PBEsol + transition-state theory with r2SCAN vibrations predicts that AlZr [Cmcm, orthorhombic] (stoichiometric crystal) (remark: the same calculation in r2SCAN missed its lab check on diffusion in compounds; a lower path may exist) has a Arrhenius activation energy at 300 °C of the net-transport (not tracer) diffusivity of whole formula units (along b) of 4.41 eV, a log10 of the net-transport (not tracer) diffusivity of whole formula units in cm²/s at 100 °C (along b) of -59.4, a log10 of the net-transport (not tracer) diffusivity of whole formula units in cm²/s at 300 °C (along b) of -38.6 and a log10 of the net-transport (not tracer) diffusivity of whole formula units in cm²/s at 400 °C (along b) of -32.9.

r2SCAN ΔSCF on r2SCAN+rVV10 geometries gives an Al atom (in C3H7AlO; bonded to O, and to 2 O of the surface) of the adsorbed product of the step O-AlMe(OiPr)* + H → O-Al(OiPr)* + CH4 (earlier: AlMe2(OiPr) monomer binds at O-H and loses Me as CH4) on SiO2(101) (α-cristobalite, single SiOH: 4.9 nm⁻²) (coverage 0.61 per nm²) (remark: not checked against measurements; the product may have lower forms) a core-level Al 2p3/2 binding-energy shift (relative to Al bonded to O and 2 C in gaseous AlMe2(OiPr)) of 0.58 eV, an initial-state part of the Al 2p3/2 shift (relative to Al bonded to O and 2 C in gaseous AlMe2(OiPr)) of 1.33 eV and a final-state (screening) part of the Al 2p3/2 shift (relative to Al bonded to O and 2 C in gaseous AlMe2(OiPr)) of -0.75 eV.

rev-vdW-DF2 predicts that CCHCCHCHCHCO* dissociation into CHCHCHCCHC* and CO* on Rh(111) (remark: not checked against measurements) has a reaction energy (each species adsorbed separately) of -0.47 eV.

PBEsol ΔSCF on r2SCAN+rVV10 geometries predicts that an O atom (in CH3O3S; bonded to S, and to 2 Mo of the surface) of reacted MeSO3H (split into CH3O3S (on Mo) and H (on O)) on half-monolayer (2×1) phase of O in triply coordinated sites on Mo(110) (coverage 0.89 per nm²) (remark: not checked against measurements; other products may be lower) has a core-level O 1s binding-energy shift (relative to O bonded to S in gaseous MeSO3H, after adding the adsorbate-free surface's work function) of -0.70 eV.

DD-RSH-CAM gives a substitutional Cd dopant in diamond (carbon) a transition level above valence band (+1/0) of 1.85 eV, a transition level below conduction band (+1/0) of 3.71 eV, a transition level above valence band (0/-1) of 2.71 eV and a transition level below conduction band (0/-1) of 2.84 eV.

r2SCAN+rVV10 on rescaled rev-vdW-DF2 geometries predicts that one magnesium atom substituting for silicon in the uppermost plane of the silicon-terminated (112) face of tetragonal WSi2 (remark: the same calculation in rev-vdW-DF2 missed its lab check on pure metals) has a substitution energy (Mg taken from solid Mg, Si returned to solid Si) of -0.45 eV and a segregation energy (from the like site 4.4 Å deep, negative if this site is favored) of -1.92 eV.

scalar-relativistic r2SCAN gives an isolated neutral Ca–W atom pair (lowest electronic state found, spin-unrestricted) a net number of unpaired spins (1.3 Å apart) of 2, a net number of unpaired spins (2 Å apart) of 4, a net number of unpaired spins (2.4 Å apart) of 6 and a net number of unpaired spins (2.6 Å apart) of 6.

rev-vdW-DF2 gives SiH3(NiPr2) adsorbed on bare NiSi(010), in the setting Pnma, whose b is the shortest axis (coverage 0.89 per nm², intact) (remark: may include a relaxation of the slab itself; the thin slab distorts; the surface is metastable, as it has a lower form) a shortest bond from adsorbate Si to surface Ni of 2.22 Å.

scalar-relativistic ωB97M-V gives an isolated neutral B–Hg atom pair (lowest electronic state found, head-on collision, by centre-of-mass energy) (remark: not checked against measurements) a distance of closest approach (at 1000 eV) of 0.4311 Å and a distance of closest approach (at 3000 eV) of 0.2817 Å.

r2SCAN+rVV10 gives the band of the scissor of NH2 bonded to N and Ru (one mode per cell) at the reacting site after the step N2H4 → NHNH2* + H* (N2H4 dissociates at a bond to H) on Ru(0001) (clean) (1.0 nm² cell) (remark: such values missed their lab check in r2SCAN+rVV10; the product may have lower forms) a harmonic wavenumber of 1594 cm-1 and a harmonic wavenumber with D in place of H of 1174 cm-1.

transition-state theory on optB88-vdW//r2SCAN+rVV10 gives HfCl4 adsorbed on a full inhibitor layer of bis(dimethylamino)dimethylsilane (bound by SiMe2(NMe2)2 + H* → SiC4H12N* + C2H7N; 1.7 per nm²), less one molecule per cell, on amorphous HfO2 with 6.7 OH per 100 Å² of surface (1.19 nm² cell, gas at 10 Pa) (remark: not checked against measurements; one patch of a glass that a learned potential made; with estimated vibrations) a log10 of the equilibrium fractional coverage by the intact molecule, ignoring reactions (250 °C) of 0.0.

r2SCAN with spin–orbit coupling + Boltzmann transport with a constant mean free path gives Ti2SnC MAX phase [P63/mmc] (r2SCAN structure) (remark: the same calculation in r2SCAN missed its lab check; so anisotropic that a polycrystal's value can lie far from the mean) an apparent carrier density from the size of the mean Hall coefficient at 295 K of 4.09 ×10²² cm⁻³ and a Hall mobility at 295 K per nm of mean free path of 1.16 cm²/(V s).

r2SCAN meta-GGA predicts that an In atom (bonded to 6 O; 2.73 Å from the defect) at interstitial H (charge +1; as a hydroxyl; nearest metals In at 2.5 Å, In at 2.6 Å, In at 2.7 Å, In at 2.7 Å and In at 2.7 Å) in amorphous form of In2O3 (remark: such values missed their lab check, which had only other elements; a learned potential made the glass) has a quadrupole coupling C_Q of ¹¹⁵In of 358 MHz and a field-gradient asymmetry η of 0.09.

transition-state theory on HSE06-D3(BJ)//r2SCAN+rVV10 predicts that the reaction N-H* + ZrCp(NMe2)3 → N-Zr(C5H5)(NMe2)2* + HNMe2 (ZrCp(NMe2)3 = (cyclopentadienyl)tris(dimethylamido)zirconium) on NH2/NH-terminated amorphous Si3N4 (4.3 NH2/nm², 4.3 NH/nm²) (1.16 nm² cell, gas at 10 Pa) (remark: r2SCAN+rVV10 missed its lab check on sticking probabilities; its edge-sharing tetrahedra may be unusually reactive; one patch of a glass that a learned potential made; the slab has a lower form) has a log10 of the net rate per site in s⁻¹, ignoring competing reactions (150 °C) of 3.7, a log10 of the net rate per site in s⁻¹, ignoring competing reactions (250 °C) of 2.4, a log10 of the net rate per site in s⁻¹, ignoring competing reactions (350 °C) of 1.3 and a log10 of the net rate per site in s⁻¹, ignoring competing reactions (450 °C) of 0.6.

transition-state theory on ωB97M(2)//PBE0-D3(BJ) predicts that the gas-phase reaction WHCl4 → WCl3 + HCl (remark: not checked against measurements; the products need a change of spin) has a log10 of the high-pressure rate constant in s⁻¹ (200 °C) of -5.7, a log10 of the high-pressure rate constant in s⁻¹ (300 °C) of -2.2 and a log10 of the high-pressure rate constant in s⁻¹ (400 °C) of 0.2.

r2SCAN+rVV10 predicts that a C atom (bonded to 2 H, N and C; one of 4 alike) of gaseous tetrakis(ethylmethylamido)titanium (Ti(NEtMe)4) (isolated molecule) has a shortest bond length C-H of 1.09 Å, a longest bond length C-H of 1.10 Å, a bond length C-N of 1.45 Å and a bond length C-C of 1.53 Å.

harmonic transition-state theory on r2SCAN+rVV10//rev-vdW-DF2 gives CHNH2* dissociation into NH2* and CH* on Ni(111) (remark: the same calculation in rev-vdW-DF2 missed its lab check on barriers) a log10 of the forward rate constant in s⁻¹ (200 °C) of 4.9, a log10 of the forward rate constant in s⁻¹ (300 °C) of 6.4, a log10 of the forward rate constant in s⁻¹ (400 °C) of 7.5 and a log10 of the backward rate constant in s⁻¹ (300 °C, per site at unit coverages) of 1.4.

HSE06 on r2SCAN geometries predicts that an O atom (bonded to 1 Ga and 2 Zn; 3.54 Å from the defect) at an O vacancy holding two H (charge 0; as two H on metals; the missing O was bonded to 4 Zn; nearest metals Zn at 1.7 Å, Zn at 1.8 Å, Zn at 2.8 Å, Zn at 2.9 Å and Zn at 3.7 Å) in amorphous gallium zinc oxide with an atomic Ga:Zn ratio of 1:5 (remark: such values missed their lab check; a learned potential made the glass; the sign means little, as η is near 1) has a quadrupole coupling C_Q of ¹⁷O of -5.38 MHz.

HSE06 hybrid DFT gives a vacant O site with hydrogen introduced, located close to where amorphous Al2O3 meets the (001) face of bixbyite In2O3 (1.9 Å into the amorphous Al2O3 from interface 1) (remark: one site in one model) a net spin moment (charge state +1) of 0.00 μB, a length of the H atom's shortest bond, to Al (charge state +1) of 1.644 Å and an intrinsic atomic orbital (IAO) charge of the H atom (charge state +1) of -0.25 e.

PBE0-D3(BJ)//ωB97X-D3(BJ) predicts that Ta(NH2)2⁺ formation from gas-phase TaO(NH2)2 (e⁻ + TaO(NH2)2 → Ta(NH2)2⁺ + O + 2e⁻) (remark: not checked against measurements; a ground state's spin is unsure) has a thermochemical threshold energy at 0 K of 14.43 eV.

rev-vdW-DF2//PBE0-D3(BJ) predicts that the gas-phase reaction CH2CCHC(CH2)OH → CH2CCHCCH + H2O (remark: the same calculation in ωB97M-V missed its lab check on main-group barriers) has an activation enthalpy at 298 K (one step) of 267.6 kJ/mol.

r2SCAN meta-GGA gives an O atom (bonded to 1 In, 2 Ga and 1 Zn; to 2 Ga and 1 Zn without the defect; 2.41 Å from the defect) at an O vacancy holding one H (charge -1; as H on metal; the missing O was bonded to 2 In, 1 Ga and 1 Zn; nearest metals In at 2.0 Å, In at 2.2 Å, Ga at 2.2 Å, Zn at 2.3 Å and Ga at 3.5 Å) in In-Ga-Zn oxide (amorphous, 1:3:2 metal atomic ratio) (remark: such values missed their lab check; a learned potential made the glass; metals trap two of the electrons, and in HSE06 such forms are almost never as stable as charge +1) a quadrupole coupling C_Q of ¹⁷O of -3.09 MHz and a field-gradient asymmetry η of 0.50.

HSE06 ΔSCF on r2SCAN geometries gives a Zn atom (neighbours O at 1.93, 1.93, 1.95 and 2.17 Å; nearest metal Ga at 2.85 Å; 2.53 Å from the defect) at interstitial H (charge +1; as a hydroxyl; nearest metals Ga at 2.5 Å, Zn at 2.5 Å, Zn at 2.9 Å, In at 3.1 Å and In at 3.4 Å) in amorphous InGaZnO4 of low density (5.24 g/cm³) (remark: not checked against measurements; a learned potential made the glass; without the cell's charged background, about 0.2 eV higher per unit of positive charge) a core-level Zn 2p binding-energy shift (relative to its element's mean in the defect-free film) of 0.60 eV.

DD-RSH-CAM predicts that Zn replacing Al in sapphire (aluminium oxide) (remark: a lower state may be missing; a further charge may be stable; this method missed its lab check) has a highest stable charge of 1 e and a lowest stable charge of -1 e.